DFT results

1. C [Fd-3m], Ni on C's site, net spin 0 μB at charge +2 and 1 μB at charge +1: DD-r2SCAN (remark: such values missed their lab check) vertical luminescence energy for conduction-band electron capture, initial defect charge +2 5.00 eV, vertical optical transition energy for electron ionization at q = +1 5.49 eV, E<sub>em</sub>^vert (h⁺ capture, initial q = +1) 0.10 eV, vertical hole photoionization energy of the defect in charge state +2 0.59 eV
2. α-Al2O3 [R-3c], interstitial Rh, net spin 1 μB at charge +2 and 2 μB at charge +1: r2SCAN (remark: such energies were too low in their lab check) vertical luminescence energy for conduction-band electron capture, initial defect charge +2 2.40 eV, vertical optical transition energy for electron ionization at q = +1 5.47 eV, E<sub>em</sub>^vert (h⁺ capture, initial q = +1) 1.68 eV, vertical hole photoionization energy of the defect in charge state +2 4.75 eV